First-principles data

compound; space group; case; method; remark; result
Ru2CaGeC (001) surface; Cmcm, #63; a half layer of CaGe termination above Ru; r2SCAN; -; surface energy σ 1.64 J m⁻²
Cu3O2 (11-20) surface; R-3m, #166; a half layer of Cu termination above CuO2; r2SCAN; -; perpendicular relaxation of the outermost copper atoms away from the slab's central plane -1.51 angstrom
α-PbO2-type GeO2; -; Al_Ge; HSE06; further charges may be stable; "trap level Et − Ev (0/−1) 0.81 eV; trap depth Ec − Et (0/−1) 3.16 eV"
PtNiSr3O6 (01-12) surface; R-3c, #167; O termination above Sr, from the bulk band edges; r2SCAN+U; -; conduction band minimum below the vacuum level 2.06 eV